With r2SCAN+rVV10, we obtain for monoclinic C7H16ClNO4 (space group P2_1) a mean atoms-in-molecules (AIM) basin volume for C of 6.8 Å3, a mean atoms-in-molecules (AIM) basin volume for H of 4.7 Å3, a mean atoms-in-molecules (AIM) basin volume for O of 16.1 Å3, a mean atoms-in-molecules (AIM) basin volume for N of 10.4 Å3 and a mean atoms-in-molecules (AIM) basin volume for Cl of 33.8 Å3.